{"formula": "CO on the Al/Ir-terminated (110) surface of IrAl", "xc": "detailed balance with unit sticking on optB88-vdW//rev-vdW-DF2", "remark": "the same calculation in rev-vdW-DF2 missed its lab check on binding energies", "log10 of the desorption rate constant in s⁻¹ (200 °C)": -5.8, "log10 of the desorption rate constant in s⁻¹ (300 °C)": -2.1, "log10 of the desorption rate constant in s⁻¹ (400 °C)": 0.6}
{"formula": "HI adsorbed on Rh(111)", "xc": "detailed balance with unit sticking on RPBE//rev-vdW-DF2", "remark": "the same calculation in rev-vdW-DF2 missed its lab check on binding energies; some starts fell apart, so it may be short-lived", "log10 of the desorption rate constant in s⁻¹ (200 °C)": 13.3, "log10 of the desorption rate constant in s⁻¹ (300 °C)": 13.4, "log10 of the desorption rate constant in s⁻¹ (400 °C)": 13.5}
{"formula": "MoO2Cl2 adsorbed on Si-terminated hexagonal MoSi2(10-11)", "xc": "detailed balance with unit sticking on optB88-vdW//rev-vdW-DF2", "remark": "the same calculation in rev-vdW-DF2 missed its lab check on binding energies", "log10 of the desorption rate constant in s⁻¹ (200 °C)": -16.3, "log10 of the desorption rate constant in s⁻¹ (300 °C)": -10.3, "log10 of the desorption rate constant in s⁻¹ (400 °C)": -6.1}
{"formula": "adsorbed HN(CH₃)₂ on Al-terminated θ-CuAl₂(001)", "xc": "detailed balance with unit sticking on rev-vdW-DF2", "remark": "this method missed its lab check on binding energies", "log10 of the desorption rate constant in s⁻¹ (200 °C)": 5.0, "log10 of the desorption rate constant in s⁻¹ (300 °C)": 7.0, "log10 of the desorption rate constant in s⁻¹ (400 °C)": 8.4}
{"formula": "MoCl₅ on Mo(110)", "xc": "detailed balance with unit sticking on r2SCAN+rVV10//rev-vdW-DF2", "remark": "the same calculation in rev-vdW-DF2 missed its lab check on binding energies; some starts fell apart, so it may be short-lived", "log10 of the desorption rate constant in s⁻¹ (200 °C)": -55.1, "log10 of the desorption rate constant in s⁻¹ (300 °C)": -42.4, "log10 of the desorption rate constant in s⁻¹ (400 °C)": -33.4}
{"formula": "Cu(hfac)(vtms) adsorbed on Cu(111)", "case": "hfac: hexafluoroacetylacetonate, vtms: vinyltrimethylsilane, SiC5H12", "xc": "detailed balance with unit sticking on optB88-vdW//rev-vdW-DF2", "remark": "the same calculation in rev-vdW-DF2 missed its lab check on binding energies", "log10 of the desorption rate constant in s⁻¹ (200 °C)": 1.3, "log10 of the desorption rate constant in s⁻¹ (300 °C)": 4.1, "log10 of the desorption rate constant in s⁻¹ (400 °C)": 6.0}
{"formula": "SiCl₂I₂ on the Si/Ti-terminated C54 TiSi₂(131) surface (a < b < c setting)", "xc": "detailed balance with unit sticking on optB88-vdW//rev-vdW-DF2", "remark": "the same calculation in rev-vdW-DF2 missed its lab check on binding energies; an adsorbate has partly split; some starts fell apart, so it may be short-lived", "log10 of the desorption rate constant in s⁻¹ (200 °C)": -10.6, "log10 of the desorption rate constant in s⁻¹ (300 °C)": -5.9, "log10 of the desorption rate constant in s⁻¹ (400 °C)": -2.6}
{"formula": "SiH₂Cl₂ adsorbate on Ni-terminated δ-Ni₂Si(100) (lattice axes b < a < c)", "xc": "detailed balance with unit sticking on optB88-vdW//rev-vdW-DF2", "remark": "the same calculation in rev-vdW-DF2 missed its lab check on binding energies", "log10 of the desorption rate constant in s⁻¹ (200 °C)": -1.4, "log10 of the desorption rate constant in s⁻¹ (300 °C)": 1.7, "log10 of the desorption rate constant in s⁻¹ (400 °C)": 3.9}
{"formula": "AlF on Ru(0001)", "xc": "detailed balance with unit sticking on r2SCAN+rVV10//rev-vdW-DF2", "remark": "the same calculation in rev-vdW-DF2 missed its lab check on binding energies", "log10 of the desorption rate constant in s⁻¹ (200 °C)": -20.1, "log10 of the desorption rate constant in s⁻¹ (300 °C)": -13.9, "log10 of the desorption rate constant in s⁻¹ (400 °C)": -9.6}
{"formula": "HCHO on the Co/Si-terminated (110) surface of CoSi₂", "xc": "detailed balance with unit sticking on rev-vdW-DF2", "remark": "this method missed its lab check on binding energies", "log10 of the desorption rate constant in s⁻¹ (200 °C)": -2.6, "log10 of the desorption rate constant in s⁻¹ (300 °C)": 0.8, "log10 of the desorption rate constant in s⁻¹ (400 °C)": 3.2}
{"formula": "WF₃ on tetragonal WSi₂(112) with Si termination", "xc": "detailed balance with unit sticking on optB88-vdW//rev-vdW-DF2", "remark": "the same calculation in rev-vdW-DF2 missed its lab check on binding energies; some starts fell apart, so it may be short-lived", "log10 of the desorption rate constant in s⁻¹ (200 °C)": -22.4, "log10 of the desorption rate constant in s⁻¹ (300 °C)": -15.4, "log10 of the desorption rate constant in s⁻¹ (400 °C)": -10.4}
{"formula": "Ti(CH₃)Cl₃ on the N/Ti-terminated (100) surface of TiN", "xc": "detailed balance with unit sticking on r2SCAN+rVV10//rev-vdW-DF2", "remark": "the same calculation in rev-vdW-DF2 missed its lab check on binding energies", "log10 of the desorption rate constant in s⁻¹ (200 °C)": -21.9, "log10 of the desorption rate constant in s⁻¹ (300 °C)": -14.8, "log10 of the desorption rate constant in s⁻¹ (400 °C)": -9.9}
{"formula": "CH₂C(NH₂)NH₂ on the Ni/Si-terminated (111) surface of NiSi", "xc": "detailed balance with unit sticking on optB88-vdW//rev-vdW-DF2", "remark": "the same calculation in rev-vdW-DF2 missed its lab check on binding energies", "log10 of the desorption rate constant in s⁻¹ (200 °C)": -4.2, "log10 of the desorption rate constant in s⁻¹ (300 °C)": -0.3, "log10 of the desorption rate constant in s⁻¹ (400 °C)": 2.5}
{"formula": "SiH₃N(C(CH₃)(NCH₃))(CH₃) on Co/Si-terminated CoSi(100)", "xc": "detailed balance with unit sticking on rev-vdW-DF2", "remark": "this method missed its lab check on binding energies; some starts fell apart, so it may be short-lived", "log10 of the desorption rate constant in s⁻¹ (200 °C)": -8.0, "log10 of the desorption rate constant in s⁻¹ (300 °C)": -3.0, "log10 of the desorption rate constant in s⁻¹ (400 °C)": 0.4}
{"formula": "cyclo[CH(CH2CH3)CH2CH2CH2CH2] adsorbed on Al/Co-terminated CoAl(110)", "xc": "detailed balance with unit sticking on rev-vdW-DF2", "remark": "this method missed its lab check on binding energies", "log10 of the desorption rate constant in s⁻¹ (200 °C)": 9.5, "log10 of the desorption rate constant in s⁻¹ (300 °C)": 10.8, "log10 of the desorption rate constant in s⁻¹ (400 °C)": 11.7}
{"formula": "Al(CH3)2Cp adsorbed on Al-terminated γ-TiAl(110)", "xc": "detailed balance with unit sticking on r2SCAN+rVV10//rev-vdW-DF2", "remark": "the same calculation in rev-vdW-DF2 missed its lab check on binding energies; some starts fell apart, so it may be short-lived; the slab's lower magnetic state isn't used", "log10 of the desorption rate constant in s⁻¹ (200 °C)": 5.9, "log10 of the desorption rate constant in s⁻¹ (300 °C)": 8.2, "log10 of the desorption rate constant in s⁻¹ (400 °C)": 9.7}
{"formula": "HfCl3 adsorbed on Si-terminated HfSi(210) (axes b < c < a)", "xc": "detailed balance with unit sticking on r2SCAN+rVV10//rev-vdW-DF2", "remark": "the same calculation in rev-vdW-DF2 missed its lab check on binding energies", "log10 of the desorption rate constant in s⁻¹ (200 °C)": -24.1, "log10 of the desorption rate constant in s⁻¹ (300 °C)": -16.9, "log10 of the desorption rate constant in s⁻¹ (400 °C)": -11.8}
{"formula": "SiBr₃CH₃ on W(110)", "xc": "detailed balance with unit sticking on rev-vdW-DF2", "remark": "this method missed its lab check on binding energies", "log10 of the desorption rate constant in s⁻¹ (200 °C)": 7.2, "log10 of the desorption rate constant in s⁻¹ (300 °C)": 8.8, "log10 of the desorption rate constant in s⁻¹ (400 °C)": 9.8}
{"formula": "surface-bound SiH₂I₂ on silicon-terminated TaSi₂(10-12)", "xc": "detailed balance with unit sticking on r2SCAN+rVV10//rev-vdW-DF2", "remark": "the same calculation in rev-vdW-DF2 missed its lab check on binding energies; some starts fell apart, so it may be short-lived", "log10 of the desorption rate constant in s⁻¹ (200 °C)": 5.1, "log10 of the desorption rate constant in s⁻¹ (300 °C)": 7.1, "log10 of the desorption rate constant in s⁻¹ (400 °C)": 8.4}
{"formula": "surface-bound MoI₃ on silicon-terminated Mo₃Si(110)", "xc": "detailed balance with unit sticking on optB88-vdW//rev-vdW-DF2", "remark": "the same calculation in rev-vdW-DF2 missed its lab check on binding energies", "log10 of the desorption rate constant in s⁻¹ (200 °C)": -35.1, "log10 of the desorption rate constant in s⁻¹ (300 °C)": -25.8, "log10 of the desorption rate constant in s⁻¹ (400 °C)": -19.3}
{"formula": "MoO₂ bound to the (001) face of β-Mo₂N terminated by both molybdenum and nitrogen", "xc": "detailed balance with unit sticking on rev-vdW-DF2", "remark": "this method missed its lab check on binding energies", "log10 of the desorption rate constant in s⁻¹ (200 °C)": -47.8, "log10 of the desorption rate constant in s⁻¹ (300 °C)": -36.3, "log10 of the desorption rate constant in s⁻¹ (400 °C)": -28.2}
{"formula": "surface-bound SiI₂ on silicon-terminated NbSi₂(10-12)", "xc": "detailed balance with unit sticking on rev-vdW-DF2", "remark": "this method missed its lab check on binding energies; the surface itself rearranges; some starts fell apart, so it may be short-lived", "log10 of the desorption rate constant in s⁻¹ (200 °C)": -7.7, "log10 of the desorption rate constant in s⁻¹ (300 °C)": -3.4, "log10 of the desorption rate constant in s⁻¹ (400 °C)": -0.4}
{"formula": "TaCl₅ adsorbed on the nitrogen-terminated (10-11) face of epsilon-phase TaN", "xc": "detailed balance with unit sticking on optB88-vdW//rev-vdW-DF2", "remark": "the same calculation in rev-vdW-DF2 missed its lab check on binding energies", "log10 of the desorption rate constant in s⁻¹ (200 °C)": -26.9, "log10 of the desorption rate constant in s⁻¹ (300 °C)": -19.2, "log10 of the desorption rate constant in s⁻¹ (400 °C)": -13.8}
{"formula": "CH3CHO adsorbed on Ir(211)", "xc": "detailed balance with unit sticking on r2SCAN+rVV10//rev-vdW-DF2", "remark": "the same calculation in rev-vdW-DF2 missed its lab check on binding energies", "log10 of the desorption rate constant in s⁻¹ (200 °C)": -2.3, "log10 of the desorption rate constant in s⁻¹ (300 °C)": 1.2, "log10 of the desorption rate constant in s⁻¹ (400 °C)": 3.5}